Simulation summary

HSE06 gives a defect pair of a Ti substitutional on Zr and a Mg substitutional on Zr (Ti_Zr–Mg_Zr) in m-zirconium dioxide (in its lowest form at each charge) (remark: the pair may not be bound; the supercell may bias an open shell's anisotropy; not checked against measurements) a lowest principal value of the elastic dipole (positive if it expands the crystal) (charge -3, Fermi level at the valence band top) of -7.5 eV, a middle principal value of the elastic dipole (positive if it expands the crystal) (charge -3, Fermi level at the valence band top) of -5.5 eV and a highest principal value of the elastic dipole (positive if it expands the crystal) (charge -3, Fermi level at the valence band top) of 7.1 eV. HSE06 gives a defect pair of a S substitutional on O and a Li substitutional on Ga (S_O–Li_Ga) in monoclinic gallium(III) oxide (in its lowest form at each charge) (remark: not checked against measurements) a lowest principal value of the elastic dipole (positive if it expands the crystal) (charge 0) of 1.1 eV, a middle principal value of the elastic dipole (positive if it expands the crystal) (charge 0) of 11.7 eV and a highest principal value of the elastic dipole (positive if it expands the crystal) (charge 0) of 13.8 eV. HSE06 gives a defect pair of a Si substitutional on Al and a N substitutional on O (Si_Al–N_O) in corundum (aluminum oxide) (in its lowest form at each charge) (remark: not checked against measurements) a lowest principal value of the elastic dipole (positive if it expands the crystal) (charge -2, Fermi level at the valence band top) of 5.7 eV, a middle principal value of the elastic dipole (positive if it expands the crystal) (charge -2, Fermi level at the valence band top) of 26.9 eV and a highest principal value of the elastic dipole (positive if it expands the crystal) (charge -2, Fermi level at the valence band top) of 28.9 eV. r2SCAN gives Cl on C's site next to Sc on Si's site in 4H-SiC [P63mc] (in its lowest form at each charge) (remark: not checked against measurements) a lowest principal value of the elastic dipole (positive if it expands the crystal) (charge 0) of 15.7 eV, a middle principal value of the elastic dipole (positive if it expands the crystal) (charge 0) of 35.6 eV and a highest principal value of the elastic dipole (positive if it expands the crystal) (charge 0) of 39.0 eV.